[r²SCAN] ScRh₄ [I4/m]: reflectance at 450 nm = 72 %, reflectance at 550 nm = 69 %, reflectance at 633 nm = 71 %, reflectance at 650 nm = 71 %
[r²SCAN] Ru₅Pt [Amm2]: reflectance at 450 nm = 72 %, reflectance at 550 nm = 71 %, reflectance at 633 nm = 70 %, reflectance at 650 nm = 70 %
[r²SCAN] ZrPt₅Ga [P4/mmm]: reflectance at 450 nm = 65 %, reflectance at 550 nm = 62 %, reflectance at 633 nm = 59 %, reflectance at 650 nm = 58 %
[r²SCAN] La₂WMoC₃ [Cm]: reflectance at 450 nm = 40 %, reflectance at 550 nm = 44 %, reflectance at 633 nm = 49 %, reflectance at 650 nm = 51 %
[r²SCAN] Sc₃GaS₂ [Immm]: reflectance at 450 nm = 42 %, reflectance at 550 nm = 46 %, reflectance at 633 nm = 47 %, reflectance at 650 nm = 48 %
[r²SCAN] Ti₄GaGeN₂ [P6̄m2]: reflectance at 450 nm = 50 %, reflectance at 550 nm = 55 %, reflectance at 633 nm = 52 %, reflectance at 650 nm = 51 %
[r²SCAN] NbCuAl [I4mm]: reflectance at 450 nm = 52 %, reflectance at 550 nm = 47 %, reflectance at 633 nm = 52 %, reflectance at 650 nm = 53 %
[r²SCAN] Pt₁₅AgZn₄ [P4/mmm]: reflectance at 450 nm = 61 %, reflectance at 550 nm = 67 %, reflectance at 633 nm = 67 %, reflectance at 650 nm = 68 %